DFT results

Crystal, Symmetry, Functional, Result
Sn(NH3)2F4, P21/c, r2SCAN+rVV10 shifted to the HSE06 gap, n∞ 1.50; electronic part of the relative permittivity (εel) 2.26; refractive index at 589 nm 1.51; long-wavelength birefringence 0.005; refractive-index anisotropy at 589 nm 0.005; Abbe's number 79
RbPb3Cl7, C2/m, r2SCAN+rVV10 shifted to the HSE06 gap, n∞ 2.02; electronic part of the relative permittivity (εel) 4.08; refractive index at 589 nm 2.09; long-wavelength birefringence 0.085; refractive-index anisotropy at 589 nm 0.102; Abbe's number 20
HgPuI3, P-1, r2SCAN+rVV10 shifted to the HSE06 gap, n∞ 2.11; electronic part of the relative permittivity (εel) 4.44; refractive index at 589 nm 1.94; long-wavelength birefringence 0.119; refractive-index anisotropy at 589 nm 0.375; photon energy at which the direct absorption coefficient reaches 1 μm⁻¹ 1.68 eV
HgCd4S5, R3m, r2SCAN+rVV10 shifted to the HSE06 gap, n∞ 2.41; electronic part of the relative permittivity (εel) 5.82; refractive index at 589 nm 2.55; long-wavelength birefringence 0.022; refractive-index anisotropy at 589 nm 0.073; photon energy at which the direct absorption coefficient reaches 1 μm⁻¹ 1.57 eV
Fe5(PO4)4, P-1, r2SCAN+U shifted to the HSE06 gap, n∞ 1.81; electronic part of the relative permittivity (εel) 3.29; refractive index at 589 nm 1.75; long-wavelength birefringence 0.098; refractive-index anisotropy at 589 nm 0.201; photon energy at which the direct absorption coefficient reaches 1 μm⁻¹ 1.64 eV
PbNiCo3O8, C2/m, r2SCAN+U shifted to the HSE06 gap, n∞ 2.68; electronic part of the relative permittivity (εel) 7.17; refractive index at 589 nm 3.43; long-wavelength birefringence 0.240; refractive-index anisotropy at 589 nm 1.078; photon energy at which the direct absorption coefficient reaches 1 μm⁻¹ 1.98 eV
CoRh2TiO6, R3, r2SCAN+U shifted to the HSE06 gap, n∞ 2.76; electronic part of the relative permittivity (εel) 7.59; refractive index at 589 nm 3.02; long-wavelength birefringence 0.013; refractive-index anisotropy at 589 nm 0.035; Abbe's number 6.8
Bi3TiNbO9 (bismuth titanium niobate), I4mm, r2SCAN shifted to the HSE06 gap, n∞ 2.43; electronic part of the relative permittivity (εel) 5.92; refractive index at 589 nm 2.53; long-wavelength birefringence 0.091; refractive-index anisotropy at 589 nm 0.107; Abbe's number 21
Ca3AsCl3, Pm-3m, r2SCAN+rVV10 shifted to the HSE06 gap, n∞ 2.04; electronic part of the relative permittivity (εel) 4.15; refractive index at 589 nm 2.17; photon energy at which the direct absorption coefficient reaches 1 μm⁻¹ 2.73 eV; calculated absorption edge offset above Eg 0.00 eV; photon energy at which the direct absorption coefficient reaches 10 μm⁻¹ 3.10 eV
Au2In2SeS3, C2, r2SCAN+rVV10 shifted to the HSE06 gap, n∞ 2.79; electronic part of the relative permittivity (εel) 7.77; refractive index at 589 nm 3.26; long-wavelength birefringence 0.387; refractive-index anisotropy at 589 nm 0.622; photon energy at which the direct absorption coefficient reaches 1 μm⁻¹ 1.83 eV
Li2UF5, Pmmn, r2SCAN+U shifted to the HSE06 gap, n∞ 1.56; electronic part of the relative permittivity (εel) 2.42; refractive index at 589 nm 1.58; long-wavelength birefringence 0.058; refractive-index anisotropy at 589 nm 0.076; Abbe's number 24
C12H19NO6, P2_1, r2SCAN+rVV10 shifted to the HSE06 gap, n∞ 1.62; electronic part of the relative permittivity (εel) 2.63; refractive index at 589 nm 1.64; long-wavelength birefringence 0.051; refractive-index anisotropy at 589 nm 0.055; Abbe's number 48
rhombohedral boron monosulfide, -, r2SCAN+rVV10 shifted to the HSE06 gap, n∞ 2.41; electronic part of the relative permittivity (εel) 5.82; refractive index at 589 nm 2.49; long-wavelength birefringence 0.383; refractive-index anisotropy at 589 nm 0.420; Abbe's number 27
CdZnSe2, Pmn2_1, r2SCAN+rVV10 shifted to the HSE06 gap, n∞ 2.47; electronic part of the relative permittivity (εel) 6.12; refractive index at 589 nm 2.75; long-wavelength birefringence 0.028; refractive-index anisotropy at 589 nm 0.076; photon energy at which the direct absorption coefficient reaches 1 μm⁻¹ 1.99 eV
Cs3NaPb4, Cmcm, r2SCAN shifted to the HSE06 gap, n∞ 3.46; electronic part of the relative permittivity (εel) 11.9; refractive index at 589 nm 3.76; long-wavelength birefringence 0.500; refractive-index anisotropy at 589 nm 0.946; photon energy at which the direct absorption coefficient reaches 1 μm⁻¹ 1.11 eV
RbLiAg2Br4, I222, r2SCAN+rVV10 shifted to the HSE06 gap, n∞ 1.90; electronic part of the relative permittivity (εel) 3.62; refractive index at 589 nm 1.96; long-wavelength birefringence 0.116; refractive-index anisotropy at 589 nm 0.128; photon energy at which the direct absorption coefficient reaches 1 μm⁻¹ 3.75 eV
tolbachite (copper(II) chloride), -, r2SCAN+rVV10 shifted to the HSE06 gap, n∞ 2.05; electronic part of the relative permittivity (εel) 4.19; refractive index at 589 nm 2.20; long-wavelength birefringence 0.571; refractive-index anisotropy at 589 nm 0.815; Abbe's number 6.0
C15H9F5N2O, P-1, r2SCAN+rVV10 shifted to the HSE06 gap, n∞ 1.96; electronic part of the relative permittivity (εel) 3.83; refractive index at 589 nm 2.19; long-wavelength birefringence 0.953; refractive-index anisotropy at 589 nm 1.408; photon energy at which the direct absorption coefficient reaches 1 μm⁻¹ 2.94 eV
CaZn3F8, Cm, r2SCAN shifted to the HSE06 gap, n∞ 1.46; electronic part of the relative permittivity (εel) 2.13; refractive index at 589 nm 1.47; long-wavelength birefringence 0.006; refractive-index anisotropy at 589 nm 0.006; Abbe's number 89
Mg3Si9B36C, R3m, r2SCAN shifted to the HSE06 gap, n∞ 2.97; electronic part of the relative permittivity (εel) 8.84; refractive index at 589 nm 3.25; long-wavelength birefringence 0.068; refractive-index anisotropy at 589 nm 0.131; photon energy at which the direct absorption coefficient reaches 1 μm⁻¹ 2.17 eV
CsCrP2Se4S3, C2, r2SCAN+rVV10 shifted to the HSE06 gap, n∞ 2.41; electronic part of the relative permittivity (εel) 5.80; refractive index at 589 nm 2.60; long-wavelength birefringence 0.196; refractive-index anisotropy at 589 nm 0.283; photon energy at which the direct absorption coefficient reaches 1 μm⁻¹ 2.75 eV
Li2MgZnF6, R3, r2SCAN shifted to the HSE06 gap, n∞ 1.41; electronic part of the relative permittivity (εel) 2.00; refractive index at 589 nm 1.42; long-wavelength birefringence 0.003; refractive-index anisotropy at 589 nm 0.003; Abbe's number 120
RuOCl2, Immm, r2SCAN+rVV10 shifted to the HSE06 gap, n∞ 3.37; electronic part of the relative permittivity (εel) 11.4; long-wavelength birefringence 2.588; refractive-index anisotropy at 589 nm 11.662; photon energy at which the direct absorption coefficient reaches 1 μm⁻¹ 2.09 eV; calculated absorption edge offset above Eg 0.00 eV
MgCoFe4O8, R3m, r2SCAN+U shifted to the HSE06 gap, n∞ 2.17; electronic part of the relative permittivity (εel) 4.70; refractive index at 589 nm 2.28; long-wavelength birefringence 0.044; refractive-index anisotropy at 589 nm 0.054; photon energy at which the direct absorption coefficient reaches 1 μm⁻¹ 2.95 eV
C16H32In2N4, P-1, r2SCAN+rVV10 shifted to the HSE06 gap, n∞ 1.69; electronic part of the relative permittivity (εel) 2.86; refractive index at 589 nm 1.72; long-wavelength birefringence 0.135; refractive-index anisotropy at 589 nm 0.145; Abbe's number 35
C13H9FO3, P-1, r2SCAN+rVV10 shifted to the HSE06 gap, n∞ 1.79; electronic part of the relative permittivity (εel) 3.19; refractive index at 589 nm 1.84; long-wavelength birefringence 0.362; refractive-index anisotropy at 589 nm 0.423; Abbe's number 18
RbCaPuBr6, P-31c, r2SCAN+rVV10 shifted to the HSE06 gap, n∞ 1.66; electronic part of the relative permittivity (εel) 2.75; refractive index at 589 nm 1.68; long-wavelength birefringence 0.017; refractive-index anisotropy at 589 nm 0.019; Abbe's number 44
Sr2AgSb, Fm-3m, r2SCAN+rVV10 shifted to the HSE06 gap, n∞ 5.92; electronic part of the relative permittivity (εel) 35.0; refractive index at 589 nm 2.71; photon energy at which the direct absorption coefficient reaches 1 μm⁻¹ 0.43 eV; calculated absorption edge offset above Eg 0.15 eV; photon energy at which the direct absorption coefficient reaches 10 μm⁻¹ 0.60 eV
SrPb2Br6, C2/m, r2SCAN+rVV10 shifted to the HSE06 gap, n∞ 2.06; electronic part of the relative permittivity (εel) 4.24; refractive index at 589 nm 2.14; long-wavelength birefringence 0.039; refractive-index anisotropy at 589 nm 0.043; Abbe's number 18
BiGeSbO6, P312, r2SCAN shifted to the HSE06 gap, n∞ 2.09; electronic part of the relative permittivity (εel) 4.36; refractive index at 589 nm 2.15; long-wavelength birefringence 0.001; refractive-index anisotropy at 589 nm 0.003; Abbe's number 26
UHCl6, P-1, r2SCAN+rVV10 shifted to the HSE06 gap, n∞ 1.83; electronic part of the relative permittivity (εel) 3.34; refractive index at 589 nm 1.87; long-wavelength birefringence 0.197; refractive-index anisotropy at 589 nm 0.213; Abbe's number 29
Sr5Bi2OS, P4/mmm, r2SCAN shifted to the HSE06 gap + SOC, n∞ 2.71; electronic part of the relative permittivity (εel) 7.33; refractive index at 589 nm 3.02; long-wavelength birefringence 0.054; refractive-index anisotropy at 589 nm 0.051; photon energy at which the direct absorption coefficient reaches 1 μm⁻¹ 1.08 eV